DFT results

| Compound | Space group | System | measured | Method | Remark | Result |
|---|---|---|---|---|---|---|
| beta-W-type InNb₃ | - | (321) slab | - | DFT-r2SCAN | - | E_surf 2.06 J/m² |
| Ag₂Al₂STe₃ | C2 | - | - | DFT-HSE06 | - | calculated E_g (direct) 2.13 eV |
| Ir₆UZr | P4/mmm | - | - | DFT-r2SCAN | - | theoretical density 19.39 g/cm³; decomposition energy (negative if stable) -29 meV atom⁻¹; cohesive energy 7.52 eV/atom; DOS at the Fermi level 0.43 per eV per atom |
| cadmium diphosphide | Pna2₁ | - | - | TASK | - | calculated difference between the minimum direct gap and the fundamental gap with the TASK functional 0.29 eV |
| orthorhombic perovskite barium cerium oxide | Pnma | - | - | DFT-r2SCAN | - | total magnetic moment per atom 0.00 Bohr magnetons per atom |
| Ba₂O₉Ta₅ | P4/mmm | (201) slab | - | DFT-r2SCAN | - | E_surf 1.54 J/m² |
| stannite Cu₂GeHgTe₄ | I4̄2m | - | - | Boltzmann equation in r2SCAN+rVV10 | without scattering by electrons | max-to-min anisotropy ratio of the phonon thermal conductivity at 300 K from r²SCAN BTE calculations 1.33; lattice contribution to the thermal conductivity along the least conducting axis at 300 K, calculated by solving the BTE with the r²SCAN functional 2.20 W/mK; average lattice thermal conductivity at 300 K from the Boltzmann transport equation with r2SCAN 2.69 W/mK; average κ_lat (r2SCAN+vdW, 300 K, grain size 20 nm) 0.941 W/mK |
| Tl2Ca3I8 | C2/m | - | - | DFT-HSE06 | - | calculated E_g (direct) 4.34 eV; calculated band gap in the presence of spin-orbit coupling 3.73 eV |
| CuNbTi | P4/nmm | - | - | r2SCAN, for the best-conducting or the mean polarisation | - | energy of the first plasmon for the polarisation of highest conductivity or averaged over polarisations 12.20 eV |
| CuHfRbTe₃ | P2₁/m | - | - | Boltzmann equation in r2SCAN | - | ratio of coherence conductivity κ_c to total lattice thermal conductivity κ_L at 300 K (BTE with the r2SCAN functional) 25.21 %; max-to-min anisotropy ratio of the phonon thermal conductivity at 300 K from r²SCAN BTE calculations 2.76; lattice contribution to the thermal conductivity along the least conducting axis at 300 K, calculated by solving the BTE with the r²SCAN functional 0.27 W/mK; mean phonon Γ/ω at 300 K (r2SCAN BTE) 6.29 %; average lattice thermal conductivity at 300 K from the Boltzmann transport equation with r2SCAN 0.49 W/mK; r²SCAN κ_l,avg at T = 300 K and grain size d = 20 nm 0.382 W/mK |
| rock-salt tantalum(III) nitride | - | - | - | r2SCAN, from the Fermi surface | - | average plasma frequency 10.51 eV |
| Ti4NbIn3 | I4/mmm | - | - | DFT-r2SCAN | - | median-to-maximum ratio of the plasma frequencies along the three principal axes 1; planar-surface α_s 43 %; visible light transmittance of a film 10 nm thick 19 %; plasmonic figure of merit −ε′/ε″ at 633 nm 0.00; reflectance (633 nm) 57 %; reflectivity difference ΔR between polarisations at λ = 633 nm 2 points |
| γ-FeO(OH) | Cmc21 | (100) surface | FeO(OH) (lepidocrocite (γ), Cmcm): mean surface energy 0.62 J/m² (surface enthalpy, unhydrated surface) | r2SCAN+U | - | E_surf 1.39 J/m² |
| MoNb | Cmmm | - | - | DFT-r2SCAN | - | electrical resistivity due to phonon scattering at 300 K in the direction of highest conductivity (r²SCAN plus any spin-orbit coupling correction) 5.07 uOhm cm |
| Ca6TiO8 | Fm-3m | - | - | DFT-HSE06 | - | total magnetic moment per atom 0.00 Bohr magnetons per atom |
| PdPt₂Si | Cmcm | - | - | Ziman's formula (on r2SCAN's electron-phonon coupling, with PBEsol's spin-orbit correction) | - | phonon-limited TCR at 300 K 0.355 % per K |
| dihafnium nitride | P4₂/mnm | - | - | DFT-r2SCAN | - | theoretical density 13.37 g/cm³; decomposition energy (negative if stable) 13 meV atom⁻¹; cohesive energy 7.19 eV/atom; DOS at the Fermi level 0.40 per eV per atom |
| Ag₂Cu₂S₄Ti | I4̄2m | carriers: both | - | full matrix elements in PBEsol, on HSE06's bands | - | μ_n computed using full matrix elements 58 cm2/V·s; hole mobility calculated with full matrix elements 20 cm2/V·s |
| BaV8O16 | P-1 | gap: own, wavelength: 365, period: 100, width: 30, height: 150 | - | r2SCAN+U, with independent particles | - | film refractive index at 365 nm 2.80; k (film, λ = 365 nm) 0.63 |
| Hg₃SeTe₂ | Imm2 | - | - | r2SCAN+rVV10 | - | K_0 46 GPa |
| NaSb | P21/c | - | - | strained cells' stresses (r2SCAN) | - | longitudinal modulus M passed to AMSET 36 GPa |
| CaP₂Zn₂ | P3̄m1 | - | - | r2SCAN+rVV10, without spin-orbit coupling, averaged at 300 K, over all directions | - | avg. m_h* 0.39 m_0 |
| BaO₄Sr | C2/m | - | - | DFT-HSE06 | - | calculated E_g (direct) 4.35 eV |
| Sc₄SiTe₃ | P2/c | (101̄) slab | - | DFT-r2SCAN | - | workfunction 3.53 eV |
| orthorhombic Sr2Si | Pnma | (102) surface | - | DFT-r2SCAN | - | E_surf 0.69 J/m² |
| Al₄GeSb₂Te | I4̄2m | - | - | r2SCAN's bands fitted to HSE06's (with spin-orbit coupling) | - | E_g used (HSE06+SOC) 1.39 eV |
| AgO₆V₂ | P1̄ | - | - | DFT-r2SCAN | - | frequency of the lowest-lying optical mode 116 cm⁻¹ |
| SmFe4Al8 | I4/mmm | - | - | DFT-r2SCAN | - | ΔH_f -0.37 eV/atom |
| Li₄NiO₇Si₂ | Cc | - | - | r2SCAN+U | the magnetic order is undecided | total magnetic moment per atom 0.00 Bohr magnetons per atom |
| HgSe₃Zn₂ | Fdd2 | - | - | r2SCANh | - | calculated VBM–CBM gap 1.41 eV |
| Be₂MgTe₃ | Cmc2₁ | temperature: 900, bands: hse06, carriers: electrons, doping: 19 | - | phonons at Γ and the response to a field (r2SCAN+rVV10) | - | static dielectric constant ε_s (AMSET input) 8.2; effective POP energy 44 meV |
| Hg2SeS | P-4m2 | - | - | Meep, on r2SCAN | - | WGP ER (λ = 365 nm) 14.4 dB; 365 nm transmittance as a wire-grid polarizer 69 % |